Calculated properties

Compound	Symmetry	Theory	Shear modulus [GPa]	Young's modulus [GPa]	expt.
rhombohedral HfZrCN	No. 160	r2SCAN+rVV10	193	464	-
orthorhombic Cu3TaTe2Se2	No. 35	r2SCAN+rVV10	26	64	-
Cu3Au-type Pd3Sn	-	DFT-LDA	70	188	-
tetragonal BeGa2S4	No. 82	r²SCAN	40	98	-
orthorhombic LaCuGe2	No. 63	r²SCAN	47	120	-
WSeS	P-3m1	r2SCAN+D4	38	93	-
fcc Pb	-	r²SCAN	11	29	shear modulus 5.4 GPa (polycrystal, rolled), Young's modulus 16 GPa
B20 CoSi	P213	r²SCAN	133	337	-
Ba3AlO5	Pnma	r²SCAN	32	85	-
cubic WGe63	No. 215	r²SCAN	52	126	-
weberite Sr2Sb2O7	-	r²SCAN	89	222	-
orthorhombic CeRhSb	No. 62	r2SCAN+rVV10	41	108	-
CsPd2Sn	Pmmn	r²SCAN	12	32	-
rhombohedral SnP2S6	No. 146	r2SCAN+rVV10	17	42	-
tetragonal MgAu2O4	No. 141	r2SCAN+U+rVV10	28	75	-
Sc6Sb5Te	C2/m	r²SCAN	43	107	-
NiGa2O4	Imma	r2SCAN+U+rVV10	93	245	-
tetragonal CuIn2AsTe2	No. 119	r²SCAN	24	62	-
tetragonal Sr2Zn3As2O2	No. 139	r²SCAN	47	116	-
SiSe2	Fdd2	r2SCAN+rVV10	15	36	-
orthorhombic Pd5In3	No. 55	r²SCAN	35	96	-
cubic Cr3Si	No. 223	r²SCAN	160	353	shear modulus 137 GPa, Young's modulus 350 GPa
ScTaN2	P63/mmc	r²SCAN	212	512	-
B20 MnSi	-	r²SCAN	107	269	-